Task: estimate the HSE06 ΔSCF on r²SCAN geometries result for magnesium replacing aluminum paired with yttrium replacing aluminum (Mg_Al–Y_Al) in wurtzite aluminum nitride in P63mc, hexagonal (charge -1, atom: N with 2 Al at 1.81 Å, 1 Mg at 2.03 Å and 1 Y at 2.12 Å, 2.0 Å from the defect) (remark: such values missed their lab check).
Answer: N 1s core-level shift relative to the perfect crystal -1.69 eV

Task: estimate the PBEsol ΔSCF on r²SCAN+rVV10 geometries result for an N atom (in C4H11NSi; bonded to 2 C and Si, and to Ir of the surface) of reacted SiH3(NEt2) (split into C4H11NSi (on Ir and O), OH (with O from the slab, with no bond to the surface) and H (on Ir)) on Ir(111) with one fcc-bound O atom per four top-layer Ir atoms (2×2 periodicity) (areal coverage of 0.98 per square nanometer) (remark: not checked against measurements; other products may be lower).
Answer: core-level N 1s binding-energy shift (relative to N bonded to 2 C and Si in gaseous SiH3(NEt2), after adding the adsorbate-free surface's work function) 0.21 eV